DFT results

YTe2 (P4/nmm) by r²SCAN → a-axis lattice constant 4.450 Å, cell length c 8.889 Å; vs measured: a = 4.291, c = 8.912 Å (Cu2Sb type)